DFT results

reactant complex (RC) of Sc(N(CH₃)₂)3 + HCOOH → Sc(N(CH₃)₂)2(HCOO) + HN(CH₃)₂, a gas-phase protolysis, spin multiplicity 1; ωB97X-D3(BJ); Sc-N internuclear distance for the bond broken in going from reactants to products 2.00 Å; Mayer bond order of the Sc–N bond broken in the reaction 0.88; H-O internuclear distance for the bond broken in going from reactants to products 0.97 Å; Mayer bond order of the H–O bond broken in the reaction 0.94; Sc–O distance (bond formed in the reaction) 2.30 Å; Mayer bond index of the Sc-O bond that the reaction creates 0.14